| formula | symmetry | case | theory | result |
|---|---|---|---|---|
| CaGa$_{2}$O$_{4}$ | P2$_{1}$/c | calculated at 600 K | r2SCAN meta-GGA | lattice thermal conductivity (a) 1.4 W/(m K); lattice thermal conductivity (b) 1.5 W/(m K); lattice thermal conductivity (c) 1.6 W/(m K) |
| CoSc2IrO8 | Cmmm | at 300 K | r2SCAN+U | lattice thermal conductivity within one 100 nm grain (a) 6.7 W/(m K); lattice thermal conductivity within one 100 nm grain (b) 6.1 W/(m K); lattice thermal conductivity within one 100 nm grain (c) 6.7 W/(m K) |